Calculated properties

formula	symmetry	system	theory	remark	A_iso(¹⁷⁷Hf) [MHz]	¹⁷⁷Hf anisotropic hyperfine parameter b (A∥ = a + 2b) [MHz]
monoclinic hafnium oxide	P21/c	La–Zr defect pair (La(Hf)–Zr(Hf)), charge 0, spin 1/2, about C1 symmetry, nucleus: Hf with 7 O at 2.02 to 2.46 Å, 2.04 Å from the atom with the most spin	r2SCAN on HSE06 geometries	the isotropic part lacks core polarization	-19.0	-0.81